We ran r2SCAN on HSE06 geometries on a H$_{i}$-Ta$_{Zr}$ pair in monoclinic ZrO$_{2}$ (charge -1, spin 1/2, about C1 symmetry, nucleus: Ta with 1 H at 1.81 Å and 7 O at 2.07 to 2.32 Å, part of the defect and with the most spin) (remark: transition-metal guests' couplings missed their lab check; the orbital term is left out, and may be large; the isotropic part lacks core polarization; in a test radical the isotropic part was over 25% off the all-electron value) and found that its axial ¹⁸¹Ta hyperfine coupling b (A∥ = a + 2b) is -52.6 MHz.